Computed values

amorphous Ta$_2$O$_5$ with 4.7 OH/nm², butylphosphonic acid adsorbed, slab cell with a surface area of 1.27 nm² | r2SCAN+rVV10 (remark: one patch of a glass that a learned potential made; the slab has a lower form) | shortest distance from the molecule's O to the surface's Ta 2.13 Å | shortest distance from the molecule's H to the surface's O 1.54 Å | elongation of the molecule's most stretched O-H bond on adsorption 6 % | net Bader charge of the adsorbed molecule 0.04 e